Computed values

| compound | space group | theory | remark | E_form [eV atom⁻¹] |
|---|---|---|---|---|
| lanthanum yttrium nickel oxide (LaY3Ni4O10) | Pm, monoclinic | PBEsol | - | -2.39 |
| La4Ni3PdZn2 | Cm | r2SCAN | - | -0.42 |
| ZnCdS2 | Pm | PBEsol | - | -0.70 |
| Cu2RhTi2Al intermetallic | I4/mmm, tetragonal | rMS-RPBEl | doubtful: it includes the strain energy of another functional's geometry | -0.48 |
| ordered ScTe0.5Se0.5 | R-3m, rhombohedral | r2SCAN | - | -1.57 |
| MnRu2As | Fm-3m | PBEsol | - | -0.10 |
| YSeF | P-6m2, hexagonal | SCAN | - | -3.20 |
| tantalum nickel aluminum germanide (Ta2Ni4AlGe5) | I4/mmm, tetragonal | optB88-vdW | doubtful: it includes the strain energy of another functional's geometry | 0.01 |
| Ca2Pd4AgSb3 | P-4m2 | vdW-DF3-opt1 | - | -0.65 |
| ordered K1.5Na1.5Bi | P3m1, trigonal | PET-OMat-S (machine-learned potential) | - | -0.37 |
| Sr3AgIn | Cmcm | PBEsol | - | -0.27 |
| calcium vanadium oxide (Ca2V3O8) | C2/m, monoclinic | HSE06 | - | -2.87 |
| Y2Lu2As2SbBi | P2/m | r2SCAN | - | -1.44 |
| Sr2Pd3CuZn4 intermetallic | P-4m2, tetragonal | r2SCAN+D3(BJ)-ATM | - | -0.46 |
| BaCa3Ag4Se2Te2F4 | I4mm | optB88-vdW | doubtful: it includes the strain energy of another functional's geometry | -2.17 |
| CoTeS2 | R-3m, rhombohedral | MACE-MPA-0 (machine-learned potential) | - | -0.21 |